First-principles data

Y₂AgAl₃ (Cm, No. 8) / DFT (r2SCAN) / zz component of the Ag electric-field-gradient tensor in its principal axis system 5.06 ×10²¹ V/m² / electric field gradient asymmetry η at the silver nucleus 0.51
C₂₀H₁₃BrO₂S (P1̄, No. 2) / r²SCAN+rVV10 / formation energy -0.02 eV/atom